Calculated properties

formula  space group  theory  remark  decomposition energy for loss of solid I [eV per I atom]
Ca₂SnI₃  R3̄m  r2SCAN+rVV10  the crystal is unstable  2.05
La₂I₂Br  C2/m  r2SCAN+D4  the crystal is unstable  2.04
LaIBr  R3m  r2SCAN+D4  the crystal is unstable  2.41
Cd₂SeI₂  I4̄m2  r2SCAN+D4  the crystal is unstable  1.05